DFT results

Crystal, Space group, Method, Result, lab value
monoclinic ordered Sc0.25In0.25Ga0.25Al0.25N, P2/m, DFT (PBEsol), D_calc 6.261 g/cm3; average nearest-neighbour interatomic distance 2.123 angstrom; a 5.290 angstrom; b 3.100 angstrom; lattice parameter c 5.349 angstrom; angle between the a and c axes of the conventional cell 109.1 deg, -
In4N3BrCl2, Cm, DFT (PBEsol), D_calc 5.077 g/cm3; average nearest-neighbour interatomic distance 2.224 angstrom; a 14.47 angstrom; b 3.791 angstrom; lattice parameter c 8.025 angstrom; angle between the a and c axes of the conventional cell 104.4 deg, -
Co6NiPdSi8, R3, r2SCAN meta-GGA, D_calc 7.009 g/cm3; average nearest-neighbour interatomic distance 2.309 angstrom; a 6.270 angstrom; lattice parameter c 15.52 angstrom; mean Ni–neighbor distance (13 nearest neighbors) 2.526 angstrom; mean Pd–neighbor distance (13 nearest neighbors) 2.588 angstrom, -
monoclinic SnGe3AsS2Cl, Pm, rev-vdW-DF2, D_calc 4.498 g/cm3; average nearest-neighbour interatomic distance 2.501 angstrom; a 4.713 angstrom; b 3.887 angstrom; lattice parameter c 10.30 angstrom; angle between the a and c axes of the conventional cell 90.89 deg, -
tetragonal YAs, I4/mmm, DFT (PBE), D_calc 5.503 g/cm3; average nearest-neighbour interatomic distance 2.913 angstrom; mean As–neighbor distance (6 nearest neighbors) 2.913 angstrom, "YAs (cubic, Fm-3m): density = 5.59 g/cm³"
rhombohedral ordered AlIn0.5Ga0.5O3, R3, DFT-LDA, D_calc 5.886 g/cm3; average nearest-neighbour interatomic distance 1.894 angstrom; a 4.975 angstrom; lattice parameter c 13.21 angstrom; mean Ga–neighbor distance (6 nearest neighbors) 1.997 angstrom; mean In–neighbor distance (6 nearest neighbors) 2.156 angstrom, -
monoclinic SnSi2Ge3C6, Cm, r2SCAN meta-GGA, D_calc 5.344 g/cm3; average nearest-neighbour interatomic distance 1.931 angstrom; a 16.84 angstrom; b 3.237 angstrom; lattice parameter c 5.616 angstrom; angle between the a and c axes of the conventional cell 109.4 deg, -
SnHf2O6, C222, DFT (PBEsol), D_calc 4.383 g/cm3; average nearest-neighbour interatomic distance 1.931 angstrom; a 6.080 angstrom; b 10.63 angstrom; lattice parameter c 6.703 angstrom; mean Hf–neighbor distance (4 nearest neighbors) 1.931 angstrom, -
cubic ordered Sc0.25In0.75N, P-43m, DFT (PBE), D_calc 5.883 g/cm3; average nearest-neighbour interatomic distance 2.141 angstrom; a 5.010 angstrom; mean Sc–neighbor distance (4 nearest neighbors) 2.113 angstrom; mean In–neighbor distance (4 nearest neighbors) 2.189 angstrom, -
cubic ordered Al0.75Ga0.25P, P-43m, DFT (PBE), D_calc 2.732 g/cm3; average nearest-neighbour interatomic distance 2.383 angstrom; a 5.506 angstrom; mean Al–neighbor distance (4 nearest neighbors) 2.382 angstrom; mean Ga–neighbor distance (4 nearest neighbors) 2.391 angstrom, -
trigonal Ba3Sr2Ta2Nb2O15, P3m1, DFT (PBEsol), D_calc 6.934 g/cm3; average nearest-neighbour interatomic distance 2.072 angstrom; a 5.719 angstrom; lattice parameter c 11.63 angstrom; mean Ba–neighbor distance (12 nearest neighbors) 2.867 angstrom; mean Sr–neighbor distance (12 nearest neighbors) 2.875 angstrom, -
tetragonal ordered CsI0.5Br0.5, P4/mmm, DFT (PBEsol), D_calc 3.795 g/cm3; average nearest-neighbour interatomic distance 3.725 angstrom; mean I–neighbor distance (6 nearest neighbors) 3.725 angstrom; mean Br–neighbor distance (6 nearest neighbors) 3.725 angstrom, -